TiTa11WSi3B14 (Pmmn) / DFT (PBEsol) / compression modulus 286 GPa